{"formula": "Au₄S₃Tl₂", "sg": "Pmmn", "case": "neutral vacancy on the Tl sublattice, periodic cell with 36 atoms", "xc": "LDA", "remark": "doubtful", "net spin magnetic moment per cell [Bohr magnetons]": 0.007, "highest spin magnetic moment among all atomic sites [Bohr magnetons]": 0.002}
{"formula": "SSeSi", "sg": "C2/m", "case": "As substituting for S, x_As = 25%", "xc": "LDA", "net spin magnetic moment per cell [Bohr magnetons]": 1, "highest spin magnetic moment among all atomic sites [Bohr magnetons]": 0.725}
{"formula": "CdMgS₆Zn₄", "sg": "R3", "case": "neutral vacancy on the Cd sublattice, periodic cell with 48 atoms", "xc": "PBEsol", "remark": "doubtful: the moment doesn't fit the electron count, so bands are partly filled on this k-mesh", "net spin magnetic moment per cell [Bohr magnetons]": 1.25, "highest spin magnetic moment among all atomic sites [Bohr magnetons]": 0.161}
{"formula": "H₄CdCN₂OCl₂", "sg": "P-1", "case": "P substituting for O, on 1 of 4 sublattice sites", "xc": "rVV10", "net spin magnetic moment per cell [Bohr magnetons]": 1, "highest spin magnetic moment among all atomic sites [Bohr magnetons]": 0.257}
{"formula": "Cd₃Hg₅Te₈", "sg": "Cm", "case": "Bi substituting for Te (site 6 of 8), on 1 of 16 sublattice sites", "xc": "HSE06", "remark": "doubtful: a missing or small moment may come from starting with too little spin, or none", "net spin magnetic moment per cell [Bohr magnetons]": 0.000, "highest spin magnetic moment among all atomic sites [Bohr magnetons]": 0.000}
{"formula": "Ag₂Fr₂HfSe₄", "sg": "C2", "case": "Pt substituting for Ag (site 1 of 2), on 1 of 8 sublattice sites", "xc": "optPBE-vdW", "net spin magnetic moment per cell [Bohr magnetons]": 1.001, "highest spin magnetic moment among all atomic sites [Bohr magnetons]": 0.404}
{"formula": "zinc-blende OZn", "case": "As substituting for O, on 1 of 16 sublattice sites", "xc": "PBEsol", "net spin magnetic moment per cell [Bohr magnetons]": 1, "highest spin magnetic moment among all atomic sites [Bohr magnetons]": 0.237}
{"formula": "O₄SiZn₂-V", "case": "Cu substituting for Zn (site 2 of 3), on 1 of 8 sublattice sites", "xc": "PBEsol", "net spin magnetic moment per cell [Bohr magnetons]": 1, "highest spin magnetic moment among all atomic sites [Bohr magnetons]": 0.621}
{"formula": "In5Ga2P4As3", "sg": "Cm", "case": "O substituting for P (site 3 of 4), 1 in 12", "xc": "r2SCAN", "remark": "doubtful: the moment doesn't fit the electron count, so bands are partly filled on this k-mesh", "net spin magnetic moment per cell [Bohr magnetons]": 0.775, "highest spin magnetic moment among all atomic sites [Bohr magnetons]": 0.046}
{"formula": "NpSi₃", "sg": "P4/mmm", "case": "Hf substituting for Np, on 1 of 8 sublattice sites", "xc": "PBEsol", "remark": "doubtful", "net spin magnetic moment per cell [Bohr magnetons]": 2.513}
{"formula": "CuGd₂RbS₄", "sg": "Cmcm", "case": "Bi substituting for S (next to 2 Cu), on 1 of 16 sublattice sites", "xc": "HSE06", "remark": "doubtful", "net spin magnetic moment per cell [Bohr magnetons]": 56, "highest spin magnetic moment among all atomic sites [Bohr magnetons]": 6.869}
{"formula": "F₂HLi", "sg": "P6₃/mmc", "case": "neutral vacancy on the Li sublattice, periodic cell with 32 atoms", "xc": "r2SCAN+rVV10", "net spin magnetic moment per cell [Bohr magnetons]": 1, "highest spin magnetic moment among all atomic sites [Bohr magnetons]": 0.134}
{"formula": "Cs₃F₆Ir", "sg": "C2/m", "case": "neutral vacancy on the Cs sublattice (9-fold site), periodic cell with 30 atoms", "xc": "PBEsol", "net spin magnetic moment per cell [Bohr magnetons]": 1}
{"formula": "B₂Ga₂O₇Sr", "sg": "Cmcm", "case": "N substituting for O (site 4 of 4), x_N = 7.14%", "xc": "WC", "net spin magnetic moment per cell [Bohr magnetons]": 1, "highest spin magnetic moment among all atomic sites [Bohr magnetons]": 0.277}
{"formula": "chalcopyrite-type CuN₂P", "case": "Ru substituting for Cu, on 1 of 8 sublattice sites", "xc": "optPBE-vdW", "net spin magnetic moment per cell [Bohr magnetons]": 2.999, "highest spin magnetic moment among all atomic sites [Bohr magnetons]": 1.918}
{"formula": "HINa₂S", "sg": "P-1", "case": "Bi substituting for S, on 1 of 6 sublattice sites", "xc": "LDA", "remark": "doubtful", "net spin magnetic moment per cell [Bohr magnetons]": 0.111, "highest spin magnetic moment among all atomic sites [Bohr magnetons]": 0.056}